Formula, Space group, Case, Theory, Remark, Result, experimental value
orthorhombic ordered PbHf0.5Ti0.5O3, Imm2, at 12 GPa, r2SCAN, -, lowest optical phonon at the zone centre (negative if imaginary) 39.91 cm⁻¹, -
tetragonal ordered Sr0.75Ca0.25Br2, I4/mmm, "+3% uniaxial strain along [001], other dimensions held", EV93, -, calculated band gap 4.70 eV, -
tetragonal Y2PtNi, P4/mmm, -, HSE06, -, bulk modulus 98 GPa, -
trigonal CdGa2SiO6, P-3m1, -, LDA, doubtful: it includes the strain energy of another functional's geometry, energy of formation -1.88 eV/atom, -
trigonal CaSnF6, P312, at 8 GPa, PBEsol, -, lowest optical phonon at the zone centre (negative if imaginary) 50.81 cm⁻¹; mean electronic relative permittivity 2.304; long-wavelength refractive index (mean over directions) 1.518; birefringence (extraordinary less ordinary index) 0.024, -
Nb2VAlN2, Imm2, -, HSE06, -, calculated band gap 0.00 eV, -
tetragonal HfZrIn, P4/nmm, -, PBEsol, -, energy of formation -0.15 eV/atom, -
trigonal NaInS2, P3m1, -, HSEsol, -, calculated band gap 2.78 eV, NaInS2 (R-3m): band gap 2.3 eV
RbK3S2, P-4m2, -, GAM, -, shear modulus (Hill average) 8.94 GPa; Young's modulus (Hill average) 22.96 GPa; elastic constant C11 29.37 GPa; elastic constant C12 13.98 GPa; elastic constant C13 10.04 GPa, -
SrGeN2, I-42d, -, WC, without LO-TO splitting, top optical phonon 725 cm-1, -
MnHfF6, R-3, -, MVS, -, net moment 0.62 μB/atom, -
orthorhombic VWRhAg, Pmmm, -, HSE12, without LO-TO splitting, top optical phonon 252 cm-1, -
Ge3In2S6, R3m, -, r²SCAN+rVV10, -, energy of formation -0.49 eV/atom, -
trigonal RbK2I3, P-3m1, -, vdW-DF2, -, lowest optical phonon at the zone centre (negative if imaginary) 42.45 cm⁻¹, -
tetragonal Hf3Mo2Pd, P4/mmm, -, WC, -, calculated band gap 0.00 eV, -
CdMgTe2, Pmm2, -, r²SCAN+rVV10, -, energy of formation -0.77 eV/atom, -